Simulation summary

formula & space group & system & theory & specific surface energy [J m⁻²] \\
\hline
Co2Sb3 & R-3c & (10-11) surface, 7.9 Å film & DFT (PBEsol) & 1.28 \\
Ti3AuAl2 & Cmmm & (100) surface, 7.8 Å film & DFT (PBEsol) & 1.89 \\
trigonal tungsten ruthenium nickel silicide W$_2$RuNi$_2$Si$_4$ (11$\bar{2}$0) surface & #156 & 5.9 Å thick & r2SCAN+rVV10 & 2.22 \\
CuAlSe2 & R3m & (11-20) surface, 11.9 Å film & DFT (r2SCAN) & 0.26 \\